Calculated properties

- melt-quenched amorphous InGaZnO4 (quench rate 3 K/ps), O atom (neighbours Zn at 2.00 Å (which has 5 O), Zn at 2.02 Å (5 O), Zn at 2.05 Å (4 O), In at 2.18 Å (5 O)), defect-free, quenched sample 5, 1 eV broadening, energy scale calibrated to ZnO's measured peak: LAK with a full core hole on r2SCAN geometries (remark: such values missed their lab check; a learned potential made the glass) O K-edge absorption threshold (taken at a cross-section of 0.25 Mb) 531.57 eV, O K-edge absorption centroid position in the 528–548 eV window 538.48 eV, energy of the 1st of 3 peaks in the oxygen K-edge X-ray absorption spectrum 534.1 eV, O K-edge XAS peak position (peak 2 of 3) 538.1 eV, energy of the 3rd of 3 absorption maxima at the oxygen K edge 545.3 eV